Task: estimate the PBEsol result for monoclinic BiO2SbSr2Te3 (Cm) (remark: doubtful).
Answer: electron effective mass m* 0.32 m₀

Task: estimate the BLYP result for tetragonal Hf8PtRu3 (P4/mmm) (remark: doubtful: it includes the strain energy of another functional's geometry).
Answer: formation energy -0.55 eV atom⁻¹

Q: What does PBEsol give for rhombohedral AlBGa4N6 (R3)?
A: The calculated smallest direct gap is 2.708 eV.

Task: estimate the HLE17 result for cubic thallium(I) astatide (Fm-3m).
Answer: electron effective mass m* 0.33 m₀

Task: estimate the HSE06+D3 result for tungstenite (tungsten(IV) sulfide) (P6_3/mmc) (+1.2% shear strain between [11-20] and [1-100]).
Answer: mean nearest-neighbour distance 2.386 Å, shortest W–neighbor distance in the first coordination shell 2.386 Å and maximum distance from W to its first-shell neighbors 2.396 Å

Task: estimate the LDA result for C6H5IN2 (P-1) (remark: doubtful).
Answer: electron effective mass m* 3.64 m₀

Q: What does PET-OMat-S (machine-learned potential) give for hexagonal N5Nb2Ti3 (P-6m2)?
A: The formation energy is -1.37 eV atom⁻¹.

Task: estimate the HSE06 result for monoclinic S3Sc5SeSi (Cm) (-3.6% biaxial strain in the (010) plane, other dimensions held).
Answer: calculated energy band gap 0.00 eV

Q: What does LDA give for tetragonal Br2Cl2MgNa2 (I4/mmm)?
A: The volume is 24.2 Å^3/atom.

Q: What does r²SCAN give for LiSc4Ru2 (R-3m)?
A: The bulk modulus K is 91 GPa.

Task: estimate the TASK result for Pb2AgCuS2F2 (P-4m2).
Answer: calculated energy band gap 2.06 eV

Q: What does PBEsol give for tetragonal AgC2Rb (P4_2/mmc)?
A: The extinction coefficient at 193 nm is 0.614, the average high-frequency dielectric constant is 3.416, the directionally averaged long-wavelength refractive index is 1.848 and the linear birefringence (e-ray index minus o-ray index) is -0.212.

Q: What does LDA give for AgCu8 (R-3) (remark: doubtful: it includes the strain energy of another functional's geometry)?
A: The formation energy is 0.08 eV atom⁻¹.

Q: What does PBEsol give for rhombohedral LiTe2Yb (R-3m) (remark: without LO-TO splitting)?
A: The top zone-centre optical mode is 217 1/cm.

When Fe3Ge (Ni3Sn type, P63/mmc) is measured, the saturation moment per atom is 1.43 μB.
Task: estimate the LDA result for D019 Fe3Ge (P6_3/mmc) (spins up-down-up-down).
Answer: net magnetic moment μ 0.00 μB per atom

Task: estimate the PBEsol result for tetragonal CoIr8 (I4/mmm).
Answer: elastic stiffness c33 619.3 GPa, elastic stiffness c44 268.4 GPa, Poisson's ratio (Voigt–Reuss–Hill average) 0.245, isotropic aggregate VP 5.622 km/s, transverse elastic wave velocity in the polycrystal 3.266 km/s and ΘD (elastic) 451.3 K

Task: estimate the r2SCAN-L result for tetragonal AgLi8 (I4/mmm).
Answer: reflectivity at 589 nm 92.66 %, real part of the complex refractive index at 589 nm 0.209, extinction coefficient at 589 nm 3.152, real part of the complex refractive index at 193 nm 0.540 and extinction coefficient at 193 nm 0.913

When Kr (fcc, Fm-3m) at ambient pressure is measured, the exciton binding energy is 1.53 eV (Wannier series Rydberg, fitted for n >= 2). When Kr (solid, Fm-3m) at ambient pressure is measured, the refractive index is 1.367 (at 589 nm, 67 K).
Q: What does HSE06+BSE give for cubic krypton (Fm-3m) (at 1 GPa)?
A: The exciton binding energy (lowest direct state) is 1.443 eV, the first bright exciton energy EX is 7.312 eV and the index of refraction n at a wavelength of 589 nm accounting for electron-hole attraction is 1.577.

Q: What does PBEsol give for Cd3Hg3Se5Te (P3m1)?
A: The bulk modulus K is 50 GPa.

Task: estimate the r2SCAN+rVV10 result for PbGe5Se8 (C2/m) (on the lattice of Sn5PbSe8).
Answer: density of states N(E) averaged over approximately EF ± 0.4 eV 0.438 states/eV per atom

Q: What does HSEsol give for monoclinic Ag4Au5Mn (P2/m) (remark: not the ground state)?
A: The density of states N(E) averaged over approximately EF ± 0.2 eV is 0.269 states/eV per atom, the spin polarization near EF is -10.75 % and the highest spin magnetic moment among all atomic sites is 4.507 μ_B.

Q: What does PBEsol give for FeInPb (Ima2)?
A: The volume is 19.7 Å^3/atom.

Q: What does PBEsol give for cubic LiNiPdSc (F-43m)?
A: The minimum optical phonon frequency ω_min at the Γ point (imaginary modes negative) is 129.6 1/cm.

Task: estimate the r²SCAN result for monoclinic Ag2Se3Si (P2_1/c).
Answer: electron effective mass m* 0.17 m₀